Simulation summary

Compound; System; Theory; Remark; Arrhenius activation energy of molecular desorption (250 °C) [eV]; Log10 of the prefactor of molecular desorption in s⁻¹ (250 °C); Log10 of the rate constant of molecular desorption in s⁻¹ (150 °C); Log10 of the rate constant of molecular desorption in s⁻¹ (250 °C)
amorphous HfO2 surface with an OH density of 6.7 nm⁻²; "(cyclopentadienyl)trimethoxohafnium adsorbed on a full inhibitor layer of aniline (bound by aniline + OH* → C6H6N* + H2O; 4.2 per nm²), 1.19 nm² cell"; transition-state theory on r²SCAN+rVV10; "not checked against measurements; one patch of a glass that a learned potential made; with estimated vibrations"; 0.62; 18.3; 11.0; 12.4